First-principles data

## the reaction CHCHCCH* → CHCHC* + CH* on Al-terminated θ-CuAl2(001)
harmonic transition-state theory on r2SCAN+rVV10//rev-vdW-DF2 results
remark: the same calculation in rev-vdW-DF2 missed its lab check on barriers
log10 of the forward rate constant in s⁻¹ (200 °C): 2.4
log10 of the forward rate constant in s⁻¹ (300 °C): 4.2
log10 of the forward rate constant in s⁻¹ (400 °C): 5.4
log10 of the backward rate constant in s⁻¹ (300 °C, per site at unit coverages): 0.7

## decomposition of adsorbed CH$_3$F to adsorbed CH$_3$ and adsorbed F on the silicon-terminated (10-11) face of hexagonal MoSi$_2$
harmonic transition-state theory on RPBE//rev-vdW-DF2 results
log10 of the forward rate constant in s⁻¹ (200 °C): 3.4
log10 of the forward rate constant in s⁻¹ (300 °C): 4.9
log10 of the forward rate constant in s⁻¹ (400 °C): 6.0
log10 of the backward rate constant in s⁻¹ (300 °C, per site at unit coverages): -10.8
log10 of the reaction probability per collision from the gas (300 °C): -10.1